Calculated properties

## NbCoAl(100) [Pnma, orthorhombic], 12.1 Å film
hybrid DFT (HSE06) results
remark: doubtful: it includes the strain energy of another functional's geometry
surface energy σ: 2.50 J m⁻²

## Fe3AuO [Cmcm, orthorhombic], N(O), 1 in 6
DFT (PBEsol) results
DOS near EF (about ±0.4 eV): 0.757 states/eV per atom
DOS spin polarization near EF: -46.39 %
net spin magnetic moment per cell: 49.45 Bohr magnetons
highest spin moment of any atom: 2.796 Bohr magnetons

## HMnCl3 [P-1, triclinic], freestanding sheet, 2 layers
r2SCAN+rVV10 results
remark: not the ground state
EA: 3.63 eV

## Sc5Ir3 [P63/mcm, hexagonal], neutral Sc(Ir), 32-atom cell, Sc-rich
MS-B86bl results
remark: doubtful: it includes the strain energy of another functional's geometry
defect formation enthalpy ΔHf: 1.28 eV